Calculated properties

[r2SCAN] (110) Ta2W3Si10 surface (space group No. 139): work function = 4.18 eV
[r2SCAN+rVV10] Sr6Ge5N2 (space group Pmmn), (001) surface: work function = 1.89 eV
[r2SCAN] (100) NbFeRuAl surface (space group No. 129), no spin: work function = 4.50 eV
[r2SCAN] Ru3RhSi4 (space group Im-3m), (211) surface: work function = 4.80 eV
[r2SCAN+rVV10] (10-11) Pt2Hg surface (space group No. 164): work function = 4.75 eV
[r2SCAN] (01-12) Na2Li2Zn15 surface (space group No. 166): work function = 3.79 eV
[r2SCAN] (100) Ir4Si3As surface (space group No. 36): work function = 5.06 eV
[r2SCAN] (010) ThMnB4 surface (space group No. 55): work function = 3.79 eV